Crystal	Symmetry	Functional	V<sub>zz</sub>(Ca) [×10²¹ V/m²]	Electric field gradient asymmetry η at the calcium nucleus	Ca quadrupolar coupling constant C<sub>Q</sub> (absolute value) [MHz]	Highest NQR transition frequency for Ca [MHz]	V<sub>zz</sub>(Zn) [×10²¹ V/m²]	Electric field gradient asymmetry η at the zinc nucleus
Ca2Cu3Zn4	Fmmm	r²SCAN	-0.25	0.35	0.248	0.053	-2.79	0.91